Calculated properties

Crystal, Symmetry, Theory, Result
tribarium diantimonide, R3̄c, r2SCAN+rVV10, barium 5p occupation number per atom 6.0; centre of gravity of the occupied Ba 5p states with respect to the top of the valence band -13.27 eV; antimony 5s occupation number per atom 1.8; centre of gravity of the occupied Sb 5s states with respect to the top of the valence band -7.40 eV; antimony 5p occupation number per atom 5.0; centre of gravity of the occupied Sb 5p states with respect to the top of the valence band -0.57 eV
Al₂MnZr₆, P6̄2m, r²SCAN, zirconium 4d occupation number per atom 3.1; band center ε_4d − EF of occupied Zr states -1.43 eV; manganese 3d occupation number per atom 5.7; band center ε_3d − EF of occupied Mn states -2.46 eV; aluminum 3p occupation number per atom 2.4; band center ε_3p − EF of occupied Al states -1.93 eV
CuMgTiP₃O₁₂, R3c, r²SCAN, copper 3d occupation number per atom 8.8; centre of gravity of the occupied Cu 3d states with respect to the top of the valence band -3.59 eV; titanium 3d occupation number per atom 1.9; centre of gravity of the occupied Ti 3d states with respect to the top of the valence band -4.21 eV; phosphorus 3p occupation number per atom 1.0; centre of gravity of the occupied P 3p states with respect to the top of the valence band -5.31 eV
WP₄O₁₂, C2/c, r2SCAN+U, tungsten 5d occupation number per atom 3.5; centre of gravity of the occupied W 5d states with respect to the top of the valence band -3.81 eV; phosphorus 3p occupation number per atom 1.1; centre of gravity of the occupied P 3p states with respect to the top of the valence band -7.02 eV; oxygen 2p occupation number per atom 4.9; centre of gravity of the occupied O 2p states with respect to the top of the valence band -4.47 eV
C₁₂H₁₅NO₂, P2₁, r2SCAN+rVV10, nitrogen 2p occupation number per atom 3.2; centre of gravity of the occupied N 2p states with respect to the top of the valence band -4.43 eV
Ag6GeO4(SO4), I41/amd, r²SCAN, sulfur 3p occupation number per atom 1.2; band center ε_3p − EF of occupied S states -7.78 eV; oxygen 2p occupation number per atom 5.0; band center ε_2p − EF of occupied O states -4.38 eV
PaLaTe₄, P2₁/m, r2SCAN+rVV10, lanthanum 5d occupation number per atom 2.0; lanthanum 4f occupation number per atom 0.2; band center ε_4f − EF of occupied La states -2.13 eV; protactinium 6d occupation number per atom 2.6; protactinium 5f occupation number per atom 1.9; band center ε_5f − EF of occupied Pa states -1.06 eV
SrSnI₆O₁₈, R3̄, r²SCAN, oxygen 2p occupation number per atom 4.9; centre of gravity of the occupied O 2p states with respect to the top of the valence band -2.05 eV
Ru₂TiSr₆O₁₂, C2/m, r²SCAN, titanium 3d occupation number per atom 2.0; centre of gravity of the occupied Ti 3d states with respect to the top of the valence band -4.71 eV; ruthenium 4d occupation number per atom 5.9; centre of gravity of the occupied Ru 4d states with respect to the top of the valence band -3.99 eV; oxygen 2p occupation number per atom 5.1; centre of gravity of the occupied O 2p states with respect to the top of the valence band -3.69 eV
Ga₃Rh₂Ca₂, C2/m, r²SCAN, rhodium 4d occupation number per atom 8.6; band center ε_4d − EF of occupied Rh states -2.43 eV; gallium 4s occupation number per atom 1.3; band center ε_4s − EF of occupied Ga states -6.54 eV; gallium 4p occupation number per atom 2.3; band center ε_4p − EF of occupied Ga states -2.89 eV
AuCs₃IBr, P2₁/m, r2SCAN+rVV10, cesium 5p occupation number per atom 6.0; centre of gravity of the occupied Cs 5p states with respect to the top of the valence band -10.06 eV; gold 5d occupation number per atom 9.9; centre of gravity of the occupied Au 5d states with respect to the top of the valence band -3.17 eV; iodine 5p occupation number per atom 5.7; centre of gravity of the occupied I 5p states with respect to the top of the valence band -3.58 eV
InYBa₃S₆, R3̄c, r2SCAN+rVV10, barium 5p occupation number per atom 6.0; centre of gravity of the occupied Ba 5p states with respect to the top of the valence band -11.78 eV; yttrium 4d occupation number per atom 1.8; indium 5s occupation number per atom 0.9; centre of gravity of the occupied In 5s states with respect to the top of the valence band -5.99 eV; indium 5p occupation number per atom 1.7
AuLaGe₂, Cmcm, r²SCAN, germanium 4s occupation number per atom 1.5; band center ε_4s − EF of occupied Ge states -8.76 eV; germanium 4p occupation number per atom 2.8; band center ε_4p − EF of occupied Ge states -3.43 eV
AgSbTe, C2/m, r2SCAN+rVV10, tellurium 5s occupation number per atom 1.9; band center ε_5s − EF of occupied Te states -11.58 eV; tellurium 5p occupation number per atom 4.3; band center ε_5p − EF of occupied Te states -3.13 eV
C₃₆H₂₆Cl₂N₂O₈, P1̄, r2SCAN+rVV10, carbon 2p occupation number per atom 2.7; centre of gravity of the occupied C 2p states with respect to the top of the valence band -5.10 eV; hydrogen 1s occupation number per atom 0.7; centre of gravity of the occupied H 1s states with respect to the top of the valence band -6.31 eV; oxygen 2p occupation number per atom 4.7; centre of gravity of the occupied O 2p states with respect to the top of the valence band -3.50 eV
UGaNaO₅, C2/c, r²SCAN, uranium 5f occupation number per atom 2.4; centre of gravity of the occupied U 5f states with respect to the top of the valence band -1.84 eV; oxygen 2p occupation number per atom 4.7; centre of gravity of the occupied O 2p states with respect to the top of the valence band -1.95 eV
RhNi₂Te₆, P3̄1m, r2SCAN+rVV10, nickel 3d occupation number per atom 8.8; band center ε_3d − EF of occupied Ni states -2.54 eV; rhodium 4d occupation number per atom 8.3; band center ε_4d − EF of occupied Rh states -2.87 eV; tellurium 5s occupation number per atom 1.9; band center ε_5s − EF of occupied Te states -11.72 eV
LaAcInN3, P21/m, r²SCAN, lanthanum 5d occupation number per atom 1.5; centre of gravity of the occupied La 5d states with respect to the top of the valence band -2.13 eV; lanthanum 4f occupation number per atom 0.2; centre of gravity of the occupied La 4f states with respect to the top of the valence band -1.25 eV; indium 5s occupation number per atom 0.8; centre of gravity of the occupied In 5s states with respect to the top of the valence band -6.02 eV
K3Np2O5F2, Cmcm, r2SCAN+U, oxygen 2p occupation number per atom 4.7; centre of gravity of the occupied O 2p states with respect to the top of the valence band -2.93 eV; fluorine 2p occupation number per atom 5.6; centre of gravity of the occupied F 2p states with respect to the top of the valence band -4.64 eV
Ti₂La₃O₄N₃, Immm, r²SCAN, oxygen 2p occupation number per atom 4.8; centre of gravity of the occupied O 2p states with respect to the top of the valence band -3.39 eV; nitrogen 2p occupation number per atom 4.1; centre of gravity of the occupied N 2p states with respect to the top of the valence band -2.02 eV
La5Ge3F, I4/mcm, r²SCAN, lanthanum 5d occupation number per atom 2.0; band center ε_5d − EF of occupied La states -1.87 eV; lanthanum 4f occupation number per atom 0.2; band center ε_4f − EF of occupied La states -1.54 eV; germanium 4s occupation number per atom 1.4; band center ε_4s − EF of occupied Ge states -7.96 eV
CsK3Zn4Cl12, R32, r2SCAN+rVV10, cesium 5p occupation number per atom 6.0; centre of gravity of the occupied Cs 5p states with respect to the top of the valence band -5.72 eV; potassium 3p occupation number per atom 6.0; centre of gravity of the occupied K 3p states with respect to the top of the valence band -10.70 eV; zinc 3d occupation number per atom 10; centre of gravity of the occupied Zn 3d states with respect to the top of the valence band -4.71 eV
Ga₃Pt₂Sc₂Si, Cm, r²SCAN, gallium 4p occupation number per atom 2.4; band center ε_4p − EF of occupied Ga states -3.82 eV; silicon 3p occupation number per atom 2.9; band center ε_3p − EF of occupied Si states -4.32 eV
GaRh₃Ca₂, R3̄m, r²SCAN, rhodium 4d occupation number per atom 8.6; band center ε_4d − EF of occupied Rh states -2.03 eV; gallium 4s occupation number per atom 1.3; band center ε_4s − EF of occupied Ga states -6.96 eV; gallium 4p occupation number per atom 2.4; band center ε_4p − EF of occupied Ga states -2.88 eV